At the HSE level, H_i defect in amorphous In-Hf oxide, cation ratio In:Hf = 5:1 (remark: a learned potential made the glass; the activation energy is too high, to judge by measurements on In-Ga-Zn oxides) shows a standard deviation among samples of the long-range migration barrier measured from the deepest site, charge +1 of 0.15 eV.